DFT results

formula & space group & functional & computed minimum direct energy gap [eV] \\
\hline
Li2Cu2TiS4 & I-42m, tetragonal & evGW0@r²SCAN & 3.452 \\